crystal & space group & system & method & magnetization M [μB per atom] \\
\hline
CsMnVCl6 & P312 & (11-20) surface, 9.5 Å film & WC & 0.78 \\
Co3PtPd & R3m & (11-20) surface, 7.9 Å film & PBEsol & 1.25 \\
CoCu & R-3m & (11-20) surface, 6.2 Å film & r²SCAN+rVV10 & 0.94 \\
FeCo4NiPd2 & Cm & - & BEEF-vdW & 1.38 \\